Calculated properties

We ran HSEsol on Pd2NiIn3 (P4/mmm) and found that its electronic density of states near the Fermi level (within about 0.4 eV) is 0.273 states/eV per atom.
When the neutral point defect V_Sn (4-fold site) in intermetallic Pd6AuSn12 (R-3, No. 148) (38-atom cell) is calculated with DFT (r2SCAN), the electronic density of states near the Fermi level (within about 0.4 eV) is 0.427 states/eV per atom.
When Ni substituting for Zn (4-fold site) in Sr2Zn3InAl4 (C222) (1 in 9) is calculated with DFT-PBEsol, the electronic density of states near the Fermi level (within about 0.4 eV) is 0.359 states/eV per atom.
When a neutral Ta vacancy in TaW3Mo4 (Pmmm) (32-atom cell) is calculated with DFT (r2SCAN), the electronic density of states near the Fermi level (within about 0.4 eV) is 0.546 states/eV per atom.
We ran DFT (LDA) on the point defect In_Pd (11-fold site) in intermetallic Ca2Pd6Ga (C2/m, No. 12) (1 in 24) and found that its electronic density of states near the Fermi level (within about 0.4 eV) is 0.355 states/eV per atom.
When the neutral point defect Sn_Ge (site 7 of 9) in ordered Sn0.3125Ge0.5625Si0.125 (Cm, No. 8) (48-atom cell) is calculated with hybrid DFT (HSE06), the electronic density of states near the Fermi level (within about 0.4 eV) is 0.049 states/eV per atom.
We ran v2-sregTM on the point defect Hg_Mg in intermetallic Mg2WPd9 (P4/mmm, No. 123) (1 in 8) and found that its electronic density of states near the Fermi level (within about 0.4 eV) is 0.661 states/eV per atom.
When the neutral point defect Cu_Co in intermetallic CoCuAl (P21/m, No. 11) (24-atom cell) is calculated with AM05, the electronic density of states near the Fermi level (within about 0.4 eV) is 0.775 states/eV per atom, the spin polarisation of the electronic states near the Fermi level is -52.97 %, the net spin magnetic moment per cell is 9.096 μ_B and the largest atomic spin magnetic moment is 1.371 μ_B.
When the neutral point defect Ta_Fe in intermetallic HfTaFe4 (F-43m, No. 216) (24-atom cell) is calculated with DFT-PBEsol, the electronic density of states near the Fermi level (within about 0.4 eV) is 1.134 states/eV per atom, the spin polarisation of the electronic states near the Fermi level is -14.37 %, the net spin magnetic moment per cell is 18.55 μ_B and the largest atomic spin magnetic moment is 1.507 μ_B.
When the barium tantalum oxide BaTa4O6 (P4/mmm, No. 123) is calculated with TM, the electronic density of states near the Fermi level (within about 0.4 eV) is 0.205 states/eV per atom.
We ran hybrid DFT (HSE06) on the point defect Pd_Ni in intermetallic HfNi4Au (F-43m, No. 216) (1 in 16) and found that its electronic density of states near the Fermi level (within about 0.4 eV) is 0.432 states/eV per atom.
We ran OFR2 on the point defect P_Se in ordered InTe0.5Se0.5 (R-3m, No. 166) (14.3% P) and found that its electronic density of states near the Fermi level (within about 0.4 eV) is 0.430 states/eV per atom.
When Ag substituting for Si in FeSi2 (P4/mmm) (1 in 16) is calculated with r²SCAN+SOC, the electronic density of states near the Fermi level (within about 0.4 eV) is 0.270 states/eV per atom.
When the point defect Co_Pd in intermetallic MgTiPdIn (P4mm, No. 99) (12.5% Co) is calculated with BEEF-vdW, the electronic density of states near the Fermi level (within about 0.4 eV) is 0.809 states/eV per atom.
We ran DFT-PBEsol on the point defect In_Al in intermetallic TiAuAl (I4mm, No. 107) (1 in 9) and found that its electronic density of states near the Fermi level (within about 0.4 eV) is 0.642 states/eV per atom.
When the point defect Ag_Mg in intermetallic MgRh2In (Fm-3m, No. 225) (25% Ag) is calculated with DFT (r2SCAN), the electronic density of states near the Fermi level (within about 0.4 eV) is 0.485 states/eV per atom.
When the neutral point defect V_Sr (next to 4 Pd, 6 Sr and 3 Zn) in intermetallic Sr4PdZn3 (Pmm2, No. 25) (32-atom cell) is calculated with TM, the electronic density of states near the Fermi level (within about 0.4 eV) is 0.695 states/eV per atom.
When the point defect Fe_Cr in intermetallic V3Cr2 (I4/mmm, No. 139) (1 in 10) is calculated with HSE12, the electronic density of states near the Fermi level (within about 0.4 eV) is 0.759 states/eV per atom.
We ran DFT-PBEsol on the hafnium gold zinc carbide Hf4AuZnC2 (P-6m2, No. 187) and found that its electronic density of states near the Fermi level (within about 0.4 eV) is 0.607 states/eV per atom.
We ran mBEEF on the neutral point defect Ta_Nb in ordered Ta0.5Nb0.5Mo3 (P4/mmm, No. 123) (32-atom cell) and found that its electronic density of states near the Fermi level (within about 0.4 eV) is 0.513 states/eV per atom.
We ran DFT (r2SCAN) on the point defect Zr_Nb (site 6 of 6) in intermetallic Nb14PtSn (Cmmm, No. 65) (7.14% Zr) and found that its electronic density of states near the Fermi level (within about 0.4 eV) is 1.014 states/eV per atom.
When a neutral Ti-on-Mo antisite in Ti4MoSi3 (Cmmm) (32-atom cell) is calculated with hybrid DFT (HSE06), the electronic density of states near the Fermi level (within about 0.4 eV) is 0.558 states/eV per atom.
When La2Pt3GaSi4 (P-4m2) is calculated with hybrid DFT (HSE06), the electronic density of states near the Fermi level (within about 0.4 eV) is 0.266 states/eV per atom.
We ran hybrid DFT (HSE06) on a neutral H interstitial in Y3Ni2Zn (P4/mmm) (24-atom cell) and found that its electronic density of states near the Fermi level (within about 0.4 eV) is 0.489 states/eV per atom.
When intermetallic ZrPt3Al2 (P63/mmc, No. 194) is calculated with DFT-PBEsol, the electronic density of states near the Fermi level (within about 0.4 eV) is 0.412 states/eV per atom.
When Ge substituting for Ga in Heusler Co2MnGa (Fm-3m) (1 in 8) is calculated with DFT (LDA), the electronic density of states near the Fermi level (within about 0.4 eV) is 0.636 states/eV per atom, the spin polarisation of the electronic states near the Fermi level is 65.11 %, the net spin magnetic moment per cell is 33.26 μ_B and the largest atomic spin magnetic moment is 2.639 μ_B.
When Ag3GeS4 (Pmn21, No. 31) is calculated with hybrid DFT (HSE06), the electronic density of states near the Fermi level (within about 0.4 eV) is 0.508 states/eV per atom.
We ran rev-vdW-DF2 on the point defect Nb_Au in gold (Fm-3m, No. 225) (1 in 27) and found that its electronic density of states near the Fermi level (within about 0.4 eV) is 0.493 states/eV per atom.
We ran hybrid DFT (HSE06) on ordered Ta0.1875Nb0.8125 (Amm2, No. 38) and found that its electronic density of states near the Fermi level (within about 0.4 eV) is 1.142 states/eV per atom.
We ran vdW-DF-C09 on intermetallic Ti2Co3Al (Cmmm, No. 65) and found that its electronic density of states near the Fermi level (within about 0.4 eV) is 0.873 states/eV per atom, its spin polarisation of the electronic states near the Fermi level is 11.06 % and its largest atomic spin magnetic moment is 0.528 μ_B.
We ran revTPSS on the point defect Sc_Ru in B2 TiRu (Pm-3m, No. 221) (25% Sc) and found that its electronic density of states near the Fermi level (within about 0.4 eV) is 0.939 states/eV per atom.
We ran DFT (r2SCAN) on the point defect Rb_Ba in intermetallic BaCa2Au2 (Cmc21, No. 36) (1 in 6) and found that its electronic density of states near the Fermi level (within about 0.4 eV) is 0.647 states/eV per atom.